First-principles data

We ran transition-state theory on rev-vdW-DF2//r2SCAN+rVV10 (no better than guessing on published processes) on the initial uptake of MoCl5 after the inhibitor 3-hexyne (100 Pa; a full layer wherever it stays) on amorphous MoO3 slab model of molybdenum native oxide with 4.1 OH/nm² compared to an amorphous SiO2 slab with 4.1 OH/nm² (precursor partial pressure 10 Pa) (remark: this method missed its lab check on sticking probabilities; first steps on ideal surfaces, not a film's selectivity; one patch of a glass that a learned potential made; the limits are for a further step that takes 1 s or no time; the slab has a lower form; this approach missed its lab check on selectivity; uptake on SiO2 may be too low; uptake on oxidised Mo is rough) and found that its lower limit of log10 of the uptake rate on oxidised Mo over that on SiO2 (250 °C) is -1.5, its lower limit of log10 of the uptake rate on oxidised Mo over that on SiO2 (400 °C) is -1.1, its lower limit of log10 of the uptake rate on oxidised Mo over that on SiO2 (550 °C) is -0.9, its upper limit of log10 of the uptake rate on oxidised Mo over that on SiO2 (250 °C) is 1.9, its upper limit of log10 of the uptake rate on oxidised Mo over that on SiO2 (400 °C) is 2.2 and its upper limit of log10 of the uptake rate on oxidised Mo over that on SiO2 (550 °C) is 2.0.